DFT results

Within DFT-r2SCAN, a neutral As-on-B antisite (AsB) (site 1 of 2) in In₂B₂PAs₃ in Cm, no. 8 (32-atom cell, from the pure elements) is found to have a defect formation enthalpy ΔHf of 0.46 eV.
A neutral O vacancy (VO) (site 1 of 5) in lutetium pyrosilicate in P2₁/m, no. 11 (44-atom cell, from the pure elements) was studied in MS1 (remark: doubtful: it includes the strain energy of another functional's geometry), where its defect formation enthalpy ΔHf equals 5.76 eV.
A neutral Fr vacancy in FrK2NbO4 in I-42m (32-atom cell, from the pure elements) was studied in optPBE-vdW (remark: doubtful: it includes the strain energy of another functional's geometry), where its defect formation enthalpy ΔHf equals 4.17 eV.
A neutral O vacancy (VO) in Ba₂ScTiO₆ in Fm3̄m, no. 225 (30-atom cell, from the pure elements) was studied in DFT-r2SCAN, where its defect formation enthalpy ΔHf equals 0.16 eV.
Within DFT-r2SCAN, a neutral Zn-on-Cu antisite (ZnCu) (next to 6 Cu, 5 La and 1 Zn) in La₃Cu₈Zn in P3m1, no. 156 (36-atom cell, from the pure elements) is found to have a defect formation enthalpy ΔHf of -0.41 eV.
A neutral Cd-on-Hg antisite (CdHg) (next to 4 Te) in CdHgSeTe in P3m1, no. 156 (48-atom cell, from the pure elements) was studied in DFT (LDA) (remark: doubtful: it includes the strain energy of another functional's geometry), where its defect formation enthalpy ΔHf equals -0.35 eV.
A neutral Pd vacancy (site 5 of 5) in PtPd12In3 in P4/mmm (32-atom cell, from the pure elements) was studied in DFT-r2SCAN, where its defect formation enthalpy ΔHf equals 1.09 eV.
A neutral Ga-on-Al antisite (GaAl) (site 2 of 2) in Ga₆Al₂P₅Sb₃ in R3m, no. 160 (48-atom cell, from the pure elements) was studied in optB88-vdW (remark: doubtful: it includes the strain energy of another functional's geometry), where its defect formation enthalpy ΔHf equals 0.39 eV.